Simulation summary

According to AM05, CoPdCu4Zn6 in I4/mmm, No. 139 has a density of states within about 0.4 eV of the Fermi level of 0.379 states/eV per atom.
According to PBEsol, MnPtCu2 in I4/mmm, No. 139 (spiral magnetic structure, 120° turn angle) has a density of states within about 0.4 eV of the Fermi level of 0.494 states/eV per atom, a largest spin moment on one atom of 3.611 μB and an energy relative to the parallel start of 93.49 meV per Mn atom.
According to r2SCAN+D3(BJ), ordered ZrPtSe3.5Te0.5 in P3m1, No. 156 has a density of states within about 0.4 eV of the Fermi level of 0.180 states/eV per atom.
According to PBEsol, NpSi in P2_1/m, No. 11 (+4.5% equibiaxial strain in (100)) has a density of states within about 0.4 eV of the Fermi level of 2.308 states/eV per atom, a largest spin moment on one atom of 3.324 μB, an energy relative to the unstrained cell of 44.27 meV/atom and a mean in-plane stress, positive in tension of 7.213 GPa.
According to r2SCAN+SOC, Ag12Al5Ga in P-62m, No. 189 has a density of states within about 0.4 eV of the Fermi level of 0.262 states/eV per atom.
At the r²SCAN level, CrTi2NbN4 in Cm (spins 120° spiral) shows a density of states within about 0.4 eV of the Fermi level of 0.385 states/eV per atom, a largest spin moment on one atom of 2.281 μB and an energy relative to the parallel start of 31.03 meV per Cr atom.
According to r²SCAN, Pt5Cu7 in Cm, No. 8 (+1.5% equibiaxial strain in (001)) has a density of states within about 0.4 eV of the Fermi level of 0.598 states/eV per atom, an energy relative to the unstrained cell of 2.461 meV/atom and a mean in-plane stress, positive in tension of 1.967 GPa.
At the r2SCAN+SOC level, CrPt2Al in P4/mmm shows a density of states within about 0.4 eV of the Fermi level of 0.329 states/eV per atom, a largest spin moment on one atom of 3.581 μB and a largest orbital moment on one atom, in size of 0.046 μB.
According to N12, Zn2SnAs3 in Cc, No. 9 has a density of states within about 0.4 eV of the Fermi level of 0.415 states/eV per atom.
At the rev-vdW-DF2 level, NiSn4 in P3_121, No. 152 shows a density of states within about 0.4 eV of the Fermi level of 0.452 states/eV per atom.
At the HSE06+D3(BJ) level, InSb4Te7 in P-3m1, No. 164 shows a density of states within about 0.4 eV of the Fermi level of 0.202 states/eV per atom.
At the MS0 level, Co6HfTaTiSi6 in Fmm2, No. 42 shows a density of states within about 0.4 eV of the Fermi level of 0.420 states/eV per atom.
According to LDA, Nb2Ni in Cmmm, No. 65 (Cmmm ordered phase) has a density of states within about 0.4 eV of the Fermi level of 1.102 states/eV per atom.
According to TM, NbW2Mo8 in C2/m, No. 12 has a density of states within about 0.4 eV of the Fermi level of 0.542 states/eV per atom.
According to HSE12, PbSi7C3Ge5 in R3m, No. 160 (at a pressure of 8 GPa) has a density of states within about 0.4 eV of the Fermi level of 0.045 states/eV per atom.
According to rev-vdW-DF2, Ti2NbMoS8 in Pmm2 (+2% uniaxial strain along [100]) has a density of states within about 0.4 eV of the Fermi level of 0.512 states/eV per atom, an energy relative to the unstrained cell of 3.164 meV/atom and a uniaxial stress, positive in tension of 2.913 GPa.
According to HLE17, RbCuInF6 in P-31m, No. 162 has a density of states within about 0.4 eV of the Fermi level of 0.255 states/eV per atom, a spin polarisation near the Fermi level of -82.40 % and a largest spin moment on one atom of 0.731 μB.
According to r²SCAN, Ti4Co2AuIn4 in P2/m has a density of states within about 0.4 eV of the Fermi level of 0.660 states/eV per atom.
According to PBEsol, Cu2CaGeTe4 in Ama2 has a density of states within about 0.4 eV of the Fermi level of 0.500 states/eV per atom and an energy relative to the I-42m order of 41.18 meV/atom.
At the PBEsol level, TaMoCN in P3m1 (-1% biaxial strain in the (0001) plane) shows a density of states within about 0.4 eV of the Fermi level of 0.366 states/eV per atom, an energy relative to the unstrained cell of 5.022 meV/atom and a mean in-plane stress, positive in tension of -7.623 GPa.
According to rev-vdW-DF2, CoIr4Fe3 in I4/mmm, No. 139 has a density of states within about 0.4 eV of the Fermi level of 1.324 states/eV per atom, a spin polarisation near the Fermi level of 1.11 % and a largest spin moment on one atom of 2.017 μB.
At the HSE06 level, Ti3C2Si in P63/mmc (+3% biaxial strain in the (10-10) plane) shows a density of states within about 0.4 eV of the Fermi level of 0.263 states/eV per atom, an energy relative to the unstrained cell of 28.50 meV/atom and a mean in-plane stress, positive in tension of 12.27 GPa.
According to r2SCAN+rVV10, Au3SbO4 in P-43n has a density of states within about 0.4 eV of the Fermi level of 0.493 states/eV per atom.
According to PBEsol, TaPd9Ga2 in I4/mmm, No. 139 (I4/mmm-ordered, unlike-pair fraction 67%) has a density of states within about 0.4 eV of the Fermi level of 0.459 states/eV per atom, a highest zone-centre vibration of the computed cell of 254.9 cm⁻¹ and an energy relative to the P4/mmm order of 19.91 meV/atom.
According to r²SCAN, FeCSi in C2/m, No. 12 (FM) has a density of states within about 0.4 eV of the Fermi level of 0.329 states/eV per atom, a spin polarisation near the Fermi level of 14.45 % and a largest spin moment on one atom of 0.837 μB.
According to BEEF-vdW, La6Co2Pd in P-31m, No. 162 (P-31m-ordered, unlike-pair fraction 33%) has a density of states within about 0.4 eV of the Fermi level of 1.221 states/eV per atom and an energy relative to the P-31m order with 67% unlike pairs of 9.277 meV/atom.
At the LDA level, HgVS2 in Pmc2_1, No. 26 (opposite spins on successive (100) layers) shows a density of states within about 0.4 eV of the Fermi level of 0.598 states/eV per atom and a largest spin moment on one atom of 0.167 μB.
According to vdW-DF-cx, Ta10Si6C in P-31m, No. 162 has a density of states within about 0.4 eV of the Fermi level of 0.419 states/eV per atom.
According to PBEsol, CuInSnSe4 in Imma has a density of states within about 0.4 eV of the Fermi level of 0.295 states/eV per atom.
According to PBEsol, Ti2Co5NiAl4 in I4/mmm, No. 139 (+1% [001] uniaxial strain) has a density of states within about 0.4 eV of the Fermi level of 0.695 states/eV per atom, an energy relative to the unstrained cell of 0.766 meV/atom and a uniaxial stress, positive in tension of 1.343 GPa.
At the r²SCAN level, ZrMo6P4 in P-6m2 shows a density of states within about 0.4 eV of the Fermi level of 0.650 states/eV per atom.
According to SOGGA, TiTa2NbO8 in C222, No. 21 has a density of states within about 0.4 eV of the Fermi level of 0.352 states/eV per atom.